crystal & symmetry & case & functional & mean atomic volume [Å³/atom] \\
\hline
V$_{9}$Ti$_{2}$Re & No. 65 & +3% biaxial strain in the (010) plane & PBEsol & 13.8 \\
nickel germanate & No. 227 & at 12 GPa & PBEsol & 9.3 \\